Computed values

## Ge2Nb2Ti in P4/mbm
r2SCAN meta-GGA results
E_f: -0.62 eV/atom

## AlGa2In3P3Sb3 in P31m, on the lattice of In3AlGa2As3Sb3
DFT-LDA results
calculated electronic band gap: 0.00 eV